bare Ir(111) surface, surface Ir atom (bonded to 9 Ir, and to I and Hf of the adsorbate; 0.1 Å above the adsorbate-free surface's top heavy atom; one of 3 alike) beside intact adsorbed HfI4, coverage 0.98 per nm² | r2SCAN+rVV10 (remark: partly dissociated, with a bond stretched by over 18%; at best metastable, as a reacted form is lower) | shortest Ir–Ir bond length: 2.69 Å | maximum Ir–Ir bond length: 2.77 Å | d(Ir–I_ads): 2.80 Å | d(Ir–Hf_ads): 3.17 Å